Calculated properties

Task: estimate the r2SCAN result for ScHf3TiMoN6 [C2].
Answer: volume 11 Å³/atom

Task: estimate the r2SCAN result for LaPd$_{6}$Sn [P4/mmm].
Answer: volume 17 Å³/atom

Q: What does r2SCAN give for NbS$_{48}$V$_{27}$ [C2/m]?
A: The volume is 18 Å³/atom.

Task: estimate the r2SCAN+rVV10 result for GdO [P3m1].
Answer: volume 18 Å³/atom

Task: estimate the r2SCAN+rVV10 result for Cu$_{4}$HfTe$_{4}$ [I$\bar{4}$2m].
Answer: volume 24 Å³/atom

Task: estimate the r2SCAN result for BHf$_{2}$O [Fd$\bar{3}$m].
Answer: volume 13 Å³/atom

Task: estimate the PBEsol result for Hf$_{3}$Sc$_{2}$ [Cmcm].
Answer: volume 22 Å³/atom

Task: estimate the r2SCAN+rVV10 result for HfSnN2 [R3m].
Answer: volume 15 Å³/atom